Simulation summary

Si(001)/SiO2/HfO2 structure with lanthanum incorporated in the gate dielectric, model's 2 Si atoms bonded to two Si, one H and one O in the Si in a stack; PBEsol on HSE06 geometries (remark: atoms' shifts narrowly missed their lab check; one small model of the interface; the frozen core made Si's shifts 12% too large in test molecules); site-averaged Si 2p XPS binding energy shift from the mean peak position inside the Si (initial-state approximation) 0.42 eV; minimum Si 2p binding-energy shift in the initial-state approximation, referenced to the mean line inside the silicon 0.40 eV; maximum initial-state Si 2p CLS with respect to the Si-interior average 0.43 eV
SiO2 on Si(001) under 1.5% biaxial compression, model's 87 Si atoms bonded to four Si in the Si in a stack; PBEsol on HSE06 geometries (remark: atoms' shifts narrowly missed their lab check; one small model of the interface; the frozen core made Si's shifts 12% too large in test molecules); site-averaged Si 2p XPS binding energy shift from the mean peak position inside the Si (initial-state approximation) -0.03 eV; minimum Si 2p binding-energy shift in the initial-state approximation, referenced to the mean line inside the silicon -0.49 eV; maximum initial-state Si 2p CLS with respect to the Si-interior average 0.18 eV